DFT results

With HSE12, we obtain for the (001) surface of AgPbAsS3 (space group P21/c, monoclinic) (film thickness 7.2 Å) an EA of 3.27 eV.
Calculations on the (11-20) surface of CuIrS2 (space group R-3m, rhombohedral) (film thickness 10.7 Å) with OFR2 yield an EA of 4.84 eV.
With HSE06+D3(BJ), we obtain for an ultrathin sheet of In2SSe2 (space group C2/m, monoclinic) (2-layer slab) an EA of 4.45 eV.
Calculations on the (100) surface of Y4ScSb5 (space group I4/m, tetragonal) (film thickness 9.6 Å) with r²SCAN yield an EA of 4.13 eV.